r²SCAN+rVV10 run on tetragonal (P42/nmc) Hf0.5Zr0.5O2 with Al on 12.5% of the cation sites and Mo on 6.25% of the cation sites, stress-free, one quasi-random Hf13Zr13Al4Mo2O64 cell (remark: the tetragonal cell is distorted, and is tetragonal only on average) finished: effective CN of Mo = 4.9, average bond length of Mo = 1.871 Å, effective CN of O = 2.9, average bond length of O = 2.055 Å